Calculated properties

- Hf diffusion along the Σ5 (210)[001] symmetric tilt grain boundary in fcc Ir: RPBE (remark: the same calculation in r2SCAN missed its lab check) energy of substitutional Hf relative to the lowest-energy Hf configuration there 0.00 eV, substitutional hafnium–iridium vacancy pair energy relative to the most stable hafnium state there 0.55 eV, excess energy of interstitial or interstitialcy Hf over the most favorable Hf state there 1.56 eV